DFT results

## Ti2AsF (space group P4bm)
r2SCAN+rVV10 results
remark: the magnetic order is undecided
magnetization M: 0.12 μB per atom

## GaSn2Sb (space group P-421m)
r2SCAN+rVV10 results
magnetization M: 0.00 μB per atom

## TlBiO4 (space group P2/c)
r2SCAN results
magnetization M: 0.00 μB per atom

## Ag2HfIrO5 (space group P1)
r2SCAN results
remark: the magnetic order is undecided
magnetization M: 0.05 μB per atom

## CrP2N5 (space group C2/c)
r2SCAN+rVV10 results
magnetization M: 0.12 μB per atom

## Sc2TaS5 (space group C2/m)
r2SCAN+rVV10 results
magnetization M: 0.00 μB per atom

## Fe2Ru3RhSn2 (space group P-4m2)
r2SCAN results
magnetization M: 1.15 μB per atom

## BaNi2Fe2N4 (space group P21/m)
r2SCAN results
remark: the magnetic order is undecided
magnetization M: 0.05 μB per atom